r2SCAN+rVV10 run on GaAsBr in R-3m finished: heat of formation = -0.56 eV atom⁻¹
HSE06 run on KCd4As3 in P4/mmm finished: computed smallest direct band-gap energy E_g,dir = 0.48 eV
r2SCAN, for the best-conducting or the mean polarisation run on Li3Pd2ZnSi2 in R3m finished: energy of the first plasmon for the polarisation of highest conductivity or averaged over polarisations = 2.41 eV
HSE06 run on Mg8H15F in Cm, monoclinic finished: computed smallest direct band-gap energy E_g,dir = 5.67 eV
r2SCAN run on Th2BeAlSi2 in P-6m2 finished: heat of formation = -0.60 eV atom⁻¹
PBEsol run on TlBa2TeO6 in Fm-3m, cubic finished: net magnetization = 0.00 μB/atom
HSE06 run on Li2PbO3 (lithium metaplumbate) in C2/m, monoclinic finished: computed smallest direct band-gap energy E_g,dir = 3.11 eV
r2SCAN run on Ta2NiH2 in I4cm, tetragonal finished: lowest optical phonon frequency = 80 cm⁻¹, maximum phonon frequency ω_max at the Gamma point (no NAC) = 1369 cm⁻¹, vibrational frequency of hydrogen moving in phase with its own copies = 1214 cm⁻¹
r2SCAN run on Ca3GaAs3 in Pnma, orthorhombic finished: heat of formation = -1.20 eV atom⁻¹
r2SCAN, from the optical spectrum run on Rh5CdZnIn37 in P1, triclinic finished: free-carrier plasma energy = 2.49 eV
r2SCAN run on Hg6TaTe4F9 in R3, rhombohedral finished: computed Kane energy at the minimum direct band gap = 0.06 eV
r2SCAN+U run on Li2CrF5 in C2/m (remark: the magnetic order is undecided) finished: net magnetization = 0.38 μB/atom